{"compound": "Si3SrZn4", "space_group": "P4/mmm, no. 123", "method": "PET-OMat-S (machine-learned potential)", "bulk modulus B_0 [GPa]": 65}
{"compound": "IrV5", "space_group": "Cmmm, no. 65", "method": "PBEsol", "bulk modulus B_0 [GPa]": 241}